[r2SCAN+rVV10] Y3PdCu2 (P4/mmm, no. 123): V/N = 20.7 Å^3/atom
[r²SCAN] SrTeF6 (C2/m) (remark: without LO-TO splitting): highest optical phonon frequency at Γ = 562 cm-1
[r²SCAN] Zr8IrPt15Ag8 (I-4m2): a = 8.240 Å, c-axis lattice parameter = 15.81 Å
[HSE06] Ga8N3P3Sb2 (P1, no. 1), substitutional carbon impurity at the nitrogen site (site 3 of 3), 1 out of 6: average DOS within approximately ±0.4 eV of the Fermi level = 0.052 states/eV per atom
[r²SCAN] silver aluminate (AgAlO2) (P63/mmc, no. 194), substitutional vanadium impurity at the aluminum site, 1 out of 8: calculated widest gap in the density of states around E_F = 1.190 eV [experiment: undoped AgAlO2 (β, cristobalite type): band gap 2.95 eV]
[PBEsol] ZrTi5Co4Si6 (Amm2, no. 38): average DOS within approximately ±0.4 eV of the Fermi level = 0.779 states/eV per atom, ΔH_mix relative to Zr3Co2Si3 (Cmcm) and Ti3Co2Si3 (Cmcm) = 5.550 meV per atom
[HSEsol] cadmium indium selenide (CdIn2Se4) (Fmm2, no. 42), substitutional scandium impurity at the indium site (site 2 of 2), 1 out of 8: calculated widest gap in the density of states around E_F = 1.870 eV, calculated occupied-unoccupied gap = 1.870 eV [experiment: undoped CdIn2Se4 (pseudocubic, P-42m): band gap 1.61 eV (300 K, indirect, optical)]
[HSE06] (110)-oriented BeZnS2 surface (Pmn21, no. 31), film thickness 9.7 Å: ionization potential = 6.19 eV
[optB88-vdW] HgZn3Se4 (P3m1, no. 156): calculated occupied-unoccupied gap = 0.156 eV
[HSEsol+SOC] LaTa2Ru3 (P4/mmm), (110) surface, 4.4 Å film: workfunction = 3.84 eV
[LDA] Rh9BiP5 (P2), far pair: average DOS within approximately ±0.4 eV of the Fermi level = 0.428 states/eV per atom
[r²SCAN] (101)-oriented Ba5Zn4Ga surface (P4/mmm, no. 123), film thickness 11.7 Å: surface energy = 0.63 J m-2
[HSE06] (100)-oriented Sr2CoPtO6 surface (I4/m, no. 87), film thickness 10.5 Å (remark: doubtful: it includes the strain energy of another functional's geometry): surface energy = 0.81 J m-2
[HSE06] (010)-oriented VPd11 surface (Cmmm, no. 65), film thickness 11.6 Å: average DOS within approximately ±0.2 eV of the Fermi level = 0.732 states/eV per atom
[HISS+SOC] (11-20)-oriented MgBeZnTe3 surface (P3m1, no. 156), film thickness 10.6 Å: calculated band-gap energy = 2.77 eV
[vdW-DF-cx] MnFePtNi3 (P4mm) (remark: doubtful: it includes the strain energy of another functional's geometry): formation energy = 0.01 eV/atom
[HSE06] Sc3AlAs4S16 (I-4, no. 82): calculated band-gap energy = 2.40 eV
[PBEsol] AgScInAl (Pmmm, no. 47): average DOS within approximately ±0.4 eV of the Fermi level = 0.523 states/eV per atom
[r²SCAN] Ir3RhCo4Al8 (P4/mmm) (remark: doubtful): net magnetic moment μ = 0.06 μB/atom
[PBEsol] Li3In2 (R-3m), (10-11) surface, 11.7 Å film: mean nearest-neighbor separation = 2.854 Å, extent of the slab's atomic coordinates along the surface normal = 11.50 Å, shortest interatomic contact = 2.782 Å
[HSE06+D3(BJ)] TeAsCl (P3m1, no. 156): calculated band-gap energy = 1.63 eV
[mBEEF] Ir2Ni (I4/mmm), (110) surface, 9.5 Å film: average DOS within approximately ±0.2 eV of the Fermi level = 1.096 states/eV per atom
[r²SCAN] MnZn2O3 (Cc, no. 9), neutral hydrogen interstitial, 36 atoms/cell: largest displacement of a host atom = 0.361 Å
[r2SCAN+D3(BJ)] Zr2PS2 (R-3m, no. 166), substitutional chlorine impurity at the sulfur site, 1 out of 14: a = 3.676 Å, c-axis lattice parameter = 26.68 Å, average distance from the dopant site to its 3 nearest neighbors = 2.696 Å, relative variation of the volume per atom = 0.076 %
[r²SCAN] (0001)-oriented Cu2Sn3 surface (P63/mmc, no. 194), film thickness 18.8 Å: workfunction = 4.39 eV
[vdW-DF3-opt2] Rh5Cu (C2/m), (110) surface, 10.2 Å film: workfunction = 4.98 eV
[HISS+SOC] Ta2WMo6, (100) slab, film thickness ~12 Å, plane indexed on the ordered lattice, Nb replacing the outermost Mo atoms: calculated band-gap energy = 0.00 eV
[HSEsol] (101)-oriented Sc2NiAl4Ge2 surface (I4/mmm, no. 139), film thickness 7.8 Å: calculated band-gap energy = 0.00 eV
[r²SCAN] (111)-oriented Ir6Al2B surface (Fm-3m, no. 225), film thickness 18.1 Å: calculated band-gap energy = 0.00 eV
[r2SCAN+SOC] (100)-oriented BaPt2As2 surface (I4/mmm, no. 139), film thickness 4.5 Å: workfunction = 3.65 eV
[PBEsol] RhPd2 (I4/mmm), Ir substituting for Rh, 1 in 9: average DOS within approximately ±0.4 eV of the Fermi level = 1.647 states/eV per atom, spin polarization ratio near the Fermi energy = -3.06 %, net magnetic moment of the simulation cell (spin only) = 7.817 μB, maximum spin magnetic moment on a single atom = 0.512 μB
[PBEsol+DMFT] Nb6Mn3O11 (P-3m1, no. 164), neutral native niobium interstitial, 40 atoms/cell (remark: not the ground state): largest lasting magnetic moment of any d shell in the paramagnetic regime = 4.822 μB, max. d-shell μ_inst = 4.840 μB